Calculated properties

gas-phase reaction Al(CH3CH(CH2)CH3)2Cl → Al(CH3CH(CH2)CH3)(CH3)Cl + CH3CHCH2 by PBE0-D3(BJ) (remark: the same calculation in ωB97M-V missed its lab check on main-group barriers) -> activation enthalpy at 298 K (one step) 142.7 kJ/mol, activation entropy at 298 K and 1 bar (one step) -12 J/(mol K)
the reaction IrCl(CO)3* + SiI3* → Ir(CO)3* + SiClI3* on Si-terminated IrSi(011) (axes b < a < c) by harmonic transition-state theory on optB88-vdW//rev-vdW-DF2 (remark: the same calculation in rev-vdW-DF2 missed its lab check on barriers; further bonds break past the saddle) -> log10 of the forward rate constant in s⁻¹ (200 °C, per site at unit coverages) 1.3, log10 of the forward rate constant in s⁻¹ (300 °C, per site at unit coverages) 3.2, log10 of the forward rate constant in s⁻¹ (400 °C, per site at unit coverages) 4.5, log10 of the backward rate constant in s⁻¹ (300 °C, per site at unit coverages) 13.1
c-[CCCH2CH2CCCH2CH]* + O* → c-[CCCH2CHCCCHCH2]* + OH* on Rh(211) by optB88-vdW//rev-vdW-DF2 (remark: the same calculation in rev-vdW-DF2 missed its lab check) -> activation barrier from the separately adsorbed reactants 1.44 eV
a-In-Ga-O (cation ratio In:Ga = 1:1), Ga atom (bonded to 4 O at 1.81 to 1.87 Å), quenched sample no. 1, free of defects by r²SCAN (remark: such values missed their lab check; a learned potential made the glass) -> quadrupole coupling C_Q of ⁷¹Ga 12.5 MHz, field-gradient asymmetry η 0.67
NbI5 + Al(CH3)3 → Nb(CH3)I4 + Al(CH3)2I (gas-phase ligand exchange) by ωB97X-D3(BJ) -> Nb-C distance (new bond in the first product) 2.15 Å, Nb-C Mayer bond order (new bond in the first product) 1.13, Hirshfeld charge on the Nb in the first product 0.54 e, Al-I distance (new bond in the second product) 2.47 Å, Al-I Mayer bond order (new bond in the second product) 1.13, Hirshfeld charge on the Al in the second product 0.53 e
Cl-covered Ge(001)-2×1, reaction SiCl2(g) + Cl* → SiCl3* (insertion in a surface bond) at a surface Ge atom, 2.56 nm² cell by RPBE//r2SCAN+rVV10 (remark: not checked against measurements) -> adsorption energy before reaction (negative if bound) 0.17 eV, reaction energy (from the separated reactants to the product) -0.84 eV
reaction MoH(EtCp)2* → Mo(EtCp)2* + H* on Mo(110) by harmonic transition-state theory on RPBE//rev-vdW-DF2 -> log10 of the forward rate constant in s⁻¹ (200 °C) 13.0, log10 of the forward rate constant in s⁻¹ (300 °C) 13.1, log10 of the forward rate constant in s⁻¹ (400 °C) 13.1, log10 of the backward rate constant in s⁻¹ (300 °C, per site at unit coverages) 11.2
the reactant complex of the gas-phase ligand exchange MoF6 + Al(CH3)3 → Mo(CH3)F5 + Al(CH3)2F, singlet by ωB97X-D3(BJ) -> Al-F distance (bond that the reaction forms) 2.25 Å, Al-F Mayer bond order (bond that the reaction forms) 0.11
gas-phase ion-pair dissociation e⁻ + MgClBr → MgCl⁺ + Br⁻ + e⁻ by PBE0-D3(BJ)//ωB97X-D3(BJ) (remark: not checked against measurements) -> thermochemical threshold energy at 0 K 8.57 eV
elementary step AlH(CH3)2F* + TiF3* → Al(CH3)2F* + TiHF3* on Al-terminated Al3Ti(110) by optB88-vdW//rev-vdW-DF2 (remark: this method puts whole depositions too far uphill) -> reaction energy (each species adsorbed separately) -0.43 eV
the gas-phase dissociative ionization e⁻ + nPrCOOH → CH2C(O)OH⁺ (rearranged) + C2H5 + 2 e⁻, parent molecule: butyric acid by B2GP-PLYP-D3(BJ)//ωB97X-D3(BJ) (remark: this method's mean absolute error is over its lab check's limit) -> thermochemical threshold energy at 0 K 11.69 eV
SiGe (F-43m) with P on 0.926% of the Si sites (2.2×10²⁰ cm⁻³), ordered alloy, periodic array of neutral dopants, at the undoped r2SCAN lattice, no spin-orbit coupling by TASK on r2SCAN geometries (remark: the same calculation in HSE06 missed its lab check) -> calculated change in the band gap (undoped host with as many electrons in jellium) -0.008 eV, optical effective mass (undoped host with as many electrons in jellium) 0.306 m_e, unscreened plasma energy (undoped host with as many electrons in jellium) 0.989 eV
InGaZnO4 (amorphous, quench rate = 270 K/ps), O atom (bonded to 1 In, 1 Ga and 1 Zn at 1.91 to 2.08 Å), quenched sample no. 5, free of defects by r²SCAN (remark: such values missed their lab check; a learned potential made the glass) -> quadrupole coupling C_Q of ¹⁷O -3.53 MHz, field-gradient asymmetry η 0.86
w-GaN:La with La at 16.7% of cation sites, (0001) film, in-plane biaxial strain -3%, a single quasi-random Ga40La8N48 configuration by r2SCAN+rVV10 -> effective coordination number of Ga 4.0, mean bond length of Ga 1.941 Å, effective coordination number of La 4.0, mean bond length of La 2.321 Å, effective coordination number of N 3.5, mean bond length of N 1.954 Å
aqueous VO(OH)2-OVO(OH)2 + F⁻ reaction (V–O cleavage, V2O5 cluster model), with 3 extra explicit water molecules and 1 M etchant, route where the new group first attaches to the metal by r2SCAN-D4/SMD//B3LYP-D4 (remark: this method missed its lab check; the metal has fewer neighbors than in many solids, so may react far more easily than its film; the metal may hold too few waters; ωB97M-V's barriers on metals are below measured ones; forms with a further bridge, which can be much lower, were left out) -> Gibbs energy barrier at 25 °C (largest rise from the reactants or any minimum reached first) 47.0 kJ/mol, log10 of the Eyring rate per bond in s⁻¹ (25 °C, 1 mol/L of etchant) 4.6
Ni-doped tetragonal (P42/nmc) HfO2 with Ni on 3.12% of cation sites and compensating vacancies on 1.56% of O sites, relaxed lattice parameters and positions (zero stress), one Hf31NiO63 SQS, no configurational averaging by r2SCAN+rVV10 (remark: the tetragonal cell is distorted, and is tetragonal only on average; the atoms moved further after the cell was relaxed, which leaves some stress) -> volume per cation site 32.93 Å³, net spin moment of the cell (from a start with parallel spins) 2 μB
Pd2Zn (space group Pnma), r2SCAN structure, axes b < a < c by GGA-PBEsol -> product ρλ of resistivity and mean free path (constant mean free path, along a) 14.0 ×10⁻¹⁶ Ω m², product ρλ of resistivity and mean free path (constant mean free path, along b) 26.9 ×10⁻¹⁶ Ω m², product ρλ of resistivity and mean free path (constant mean free path, along c) 14.8 ×10⁻¹⁶ Ω m², product ρλ of resistivity and mean free path (constant mean free path, from the conductivity's mean over directions) 17.0 ×10⁻¹⁶ Ω m²
otherwise clean InP(001)-2×4 with mixed dimers, reaction CH3* + H* → CH4(g) (recombinative desorption) at the two atoms of one dimer (In-CH3 and P-H), 2.77 nm² cell by r2SCAN+rVV10 -> Bader charge of the reacting In atom at the transition state 0.57 e, Bader charge of the reacting P atom at the transition state -0.81 e, Bader charge of the reacting H atom at the transition state 0.11 e, Bader charge of the reacting C atom at the transition state -0.38 e
gas-phase dissociation HfMeCl2 → HfCl2 + CH3 by ωB97M-V//ωB97X-D3(BJ) (remark: not checked against measurements) -> bond dissociation energy at 0 K 3.03 eV
dissociative electron attachment to gas-phase IrF2Cl2 yielding IrF2Cl⁻ + Cl by r2SCAN-D4//ωB97X-D3(BJ) (remark: not checked against measurements; a ground state's spin is unsure) -> thermochemical threshold energy at 0 K 0.20 eV
Pd at an Ta site in a-TaN, site average by r²SCAN (remark: not checked against measurements; a learned potential made the glass) -> substitution energy (against bulk Pd and bulk Ta) 2.27 eV
rutile TiO2 with 2 Lu for Ti and 1 O vacancy in 16 formula units, lowest arrangement found, stress-free, space group P1, the ideal rutile cell's axes a ≤ b, single domain at 0 K and fixed strain by LDA (remark: the same calculation in r2SCAN+rVV10 missed its lab check; the rutile cell can't hold a distortion that may lower it; a very soft mode makes the permittivity uncertain along one axis; the cell is polar, so this may be a frozen ferroelectric's response; undoped rutile TiO2 comes out much too soft) -> lowest principal static permittivity 37.1, middle principal static permittivity 86.3, highest principal static permittivity 243
SiCl3I on MnP-type RhSi(011), Si-terminated, in the b < a < c axis setting by detailed balance with unit sticking on r2SCAN+rVV10//rev-vdW-DF2 (remark: the same calculation in rev-vdW-DF2 missed its lab check on binding energies) -> log10 of the desorption rate constant in s⁻¹ (200 °C) 9.7, log10 of the desorption rate constant in s⁻¹ (300 °C) 10.8, log10 of the desorption rate constant in s⁻¹ (400 °C) 11.5
a free-standing (001) film of 2 cation layers cut from polar orthorhombic (Pca21) Hf0.5Zr0.5O2, polar axis c, Hf and Zr in alternate planes, with 1 × (F⁻ added on the positive face and O replaced by F on the negative face) per 26 Å² cell by r2SCAN+rVV10 (remark: not checked against measurements; it may have no barrier to the lower form; only metastable) -> mean bond length in cation layer 1 (counted from the polarization's positive face) 2.033 Å, mean bond length in cation layer 2 (counted from the polarization's positive face) 2.096 Å